Computed values

Task: estimate the r²SCAN+rVV10 result for Se2 Te1 [#61].
Answer: computed Eg^dir 1.13 eV

Task: estimate the r²SCAN+rVV10 result for Al1 Ca1 Ge1 N3 [#9].
Answer: crystallographic density Dx 4.03 g cm⁻³, energy relative to the most stable decomposition products -9 meV atom⁻¹ and cohesive energy 5.22 eV/atom

Task: estimate the DFT (r2SCAN) result for Bi1 O6 Y3 [#148].
Answer: STH level depth 1.76 eV and hole self-trapping energy 0.78 eV

Q: What does DFT (r2SCAN) give for Co4 Ge2 Sc1 Si2 Zr2 [#71]?
A: The G is 101 GPa and the tensile modulus is 246 GPa.

Q: What does DFT (r2SCAN) give for the (110) surface of LuPt [Pm-3m] (slab: large)?
A: The E_ads(H) from r2SCAN is -0.49 eV, the r2SCAN Ead(CO) is -1.14 eV and the ΔE(H*) − ΔE(CO*) computed with r2SCAN is 0.65 eV.

Task: estimate the DFT (r2SCAN) result for C8 Ti7 W1 [#194].
Answer: G 205 GPa and tensile modulus 494 GPa

Q: What does DFT (r2SCAN) give for La1 Sn4 Te2 [#164]?
A: The crystallographic density Dx is 5.33 g cm⁻³, the energy relative to the most stable decomposition products is 82 meV atom⁻¹, the cohesive energy is 3.70 eV/atom and the Fermi-level density of states is 0.02 per eV per atom.

Task: estimate the vdW-DF3-opt2 result for In1 Se3 Y1 [#160].
Answer: formation enthalpy -1.2 eV/atom